DFT (r2SCAN) gives Si on Zr's site in monoclinic ZrO2 (space group P21/c) (charge 0) (remark: such values missed their lab check, which had only other elements) a ΔE$_{B}$(Zr 3d) w.r.t. perfect bulk (initial-state approx., 1 atom, 2.9 Å from defect center) of 0.02 eV, a ΔE$_{B}$(Zr 3d) w.r.t. perfect bulk (initial-state approx., 1 atom, 3.1 Å from defect center) of 0.13 eV, a ΔE$_{B}$(Zr 3d) w.r.t. perfect bulk (initial-state approx., 1 atom, 3.4 Å from defect center) of 0.17 eV, an initial-state Zr 3d ΔBE referenced to the defect-free host (1 atom, distance to defect center 3.5 Å, algebraic minimum over 2 nonequivalent sites at that distance) of -0.09 eV, an initial-state Zr 3d core-level shift (CLS, binding-energy scale) from pristine bulk for one atom in the shell 3.5 Å from the defect center, higher in value of the shell's 2 site classes of 0.15 eV and a ΔE$_{B}$(Zr 3d) w.r.t. perfect bulk (initial-state approx., 1 atom, 3.9 Å from defect center) of 0.40 eV.
DFT (r2SCAN) predicts that the fluorine-aluminum pair (F$_{O}$–Al$_{Hf}$) in monoclinic ordered Hf$_{0.5}$Zr$_{0.5}$O$_{2}$ (space group #7) (ferroelectric orthorhombic phase with alternating (001) planes of Hf and Zr, q = 0, at the O site neighboring 2 Hf at 2.04–2.13 Å and 1 Zr at 2.17 Å) (remark: such values missed their lab check, which had only other elements) has a ΔE$_{B}$(Zr 3d) w.r.t. perfect bulk (initial-state approx., 1 atom, 3.2 Å from defect center) of 0.16 eV and a ΔE$_{B}$(Zr 3d) w.r.t. perfect bulk (initial-state approx., 1 atom, 3.7 Å from defect center) of -0.24 eV.